Simulation summary

## Si etch reaction in which HO₂⁻(aq) cleaves the Si-Si bond of the model cluster Si(OH)₃-SiH₃ and retains its own O-O bond, explicit solvation by 3 further H2O, 1 mol dm⁻³ etchant, by an associative mechanism
ωB97M-V/SMD//B3LYP-D4 results
remark: this method missed its lab check
ΔE_elec of the reactant complex vs. separated reactants: -79.5 kJ/mol
electronic energy of transition state 1 (silicon–oxygen bond formation) referenced to the infinitely separated reactants: -49.4 kJ/mol
electronic energy change from the separated reactants to the first intermediate (adduct): -73.7 kJ/mol
electronic energy at the second saddle point (breaking Si···Si bond) with the separated reactants taken as zero: -34.1 kJ/mol
electronic energy ΔE of intermediate 2 (after bond scission, with a new group bound to the centre) referenced to the free reactants: -63.3 kJ/mol
electronic energy of TS3 (H transfer) relative to the separated reactants: -45.0 kJ/mol